DFT results

DFT (PBEsol) predicts that Zn3Ca2BaO3S3 (space group R3, no. 146) has a formation energy of -1.88 eV per atom.

PET-MAD-S 1.6 (machine-learned potential) predicts that CaNa2SbH (space group P4/mmm, no. 123) has a lowest optical phonon at the zone centre (negative if imaginary) of 103.8 cm⁻¹.

r2SCAN meta-GGA predicts that GaZrSc2C (space group P4/mmm, no. 123) has a volume of 17.8 Å³ per atom.

DFT (PBEsol) gives WNb2CN2 (space group Amm2, no. 38) (+4.5% [010]/[001] shear strain) a density of states within about 0.2 eV of the Fermi level of 0.175 states/eV per atom, an energy relative to the unstrained cell of 13.33 meV/atom and a shear stress of 9.153 GPa.